RPBE//r²SCAN+rVV10 run on Si(111), with one H on each top Si atom, etch step (*Si)3SiI + I(g) → (*Si)2SiI2 + *Si• (I• breaking the Si-Si back bond), 1.15 nm² cell (remark: not checked against measurements; without the halogen atom's spin-orbit coupling) finished: E_ads of the reactant prior to reaction (more negative = stronger binding) = -0.23 eV
PBEsol (partly with r²SCAN force constants) + T-matrix and Boltzmann transport run on ZnInGaO4 (IGZO) (R3m), As(Ga) center, ordered model, charge q = 0, n_def = 1×10²⁰ cm⁻³ (remark: the same calculation in r2SCAN missed its lab check; the real, disordered material conducts heat much less well) finished: average phonon-defect relaxation rate 1/τ at 0.5 THz, force-constant change only = 0.077 ns⁻¹, average phonon-defect relaxation rate 1/τ at 1 THz, force-constant change only = 1.6 ns⁻¹, average phonon-defect relaxation rate 1/τ at 1.5 THz, force-constant change only = 16 ns⁻¹
RPBE on rescaled r²SCAN geometries run on additional C atom in a-Ta50N32O18, in one cell, highest saddle point of the easiest endless diffusion path, with Ta neighbours at 2.02, 2.03, 2.16 and 2.20 Å, ZPE neglected (remark: not checked against measurements; a cell of the glass isn't fully settled; the settled glass's own saddles weren't calculated, which makes the barrier unsure; for H in metallic glasses such barriers are mostly above the measured ones; a learned potential made the glass) finished: EP per atom, from diamond = 1.98 eV
DFT-HSE06 run on H_i close to the Ge(001)–SiO2 boundary, 5.6 Å inside a-SiO2 from interface 2, coordinated by 1 O (q = +1) or 1 Si (q = -1) (remark: one site in one model; one charge is only metastable; its depth differs with its charge; this method missed its lab check) finished: Fermi level above the amorphous SiO2 VBM at which charge states +1 and -1 have equal formation energy = 4.65 eV, CTL (+1/-1) depth below the a-SiO2 CBM = 2.83 eV
HISS run on oxygen vacancy in amorphous mixed In–Sn oxide, metal ratio In:Sn = 9:1 (remark: a learned potential made the glass; not checked against measurements; some of its traps are shallow in r2SCAN, and may ionise in a larger cell; leaves out sites that trap nothing; at some sites another trap is over 1 eV lower) finished: σ of ε(+2/0) over sites = 0.49 eV, standard deviation of the (+2/0) charge transition level over sites, after any downhill hop in each charge state = 0.46 eV, standard deviation over sites of the +2/0 transition level, both charges at one site = 0.46 eV
r²SCAN + harmonic transition-state theory run on Zr (zirconium) (P63/mmc), C(i) diffusion, fast-diffusion direction, which lies in the (001) plane, CH4/H2 atmosphere at 1 bar per gas, dilute-limit model excluding compound formation (remark: this method missed its lab check on diffusivities; beyond the dilute limit, so only a formal value) finished: log₁₀[Φ/(atoms m⁻¹ s⁻¹)] at 100 °C = 11.5, log₁₀[Φ/(atoms m⁻¹ s⁻¹)] at 400 °C = 18.9, log₁₀[Φ/(atoms m⁻¹ s⁻¹)] at 800 °C = 22.6
DFT-HSE06 run on O vacancy with added F near the interface of monoclinic HfO2(001) on amorphous SiO2, defect depth 0.7 Å from interface 1, host m-HfO2 (remark: one site in one model; not checked against measurements) finished: binding energy (positive if bound) relative to interstitial F 3.4 Å into the monoclinic HfO2 (Fermi level at the VBM of monoclinic HfO2) = 3.52 eV, binding energy (positive if bound) relative to interstitial F 3.4 Å into the monoclinic HfO2 (Fermi level at mid-gap of monoclinic HfO2) = 3.52 eV
ωB97M-V/C-PCM//B3LYP-D4 with no outer waters run on aqueous equilibrium [Hg(C2H5NO2)(OH)]⁺ + C2H4NO2⁻ + H2O ⇌ [Hg(C2H4NO2)2(H2O)2], ligand, in any protonation state: glycinate (remark: the same calculation in ωB97M-V/SMD missed its lab check) finished: log10 of the association constant at 25 °C = 16.4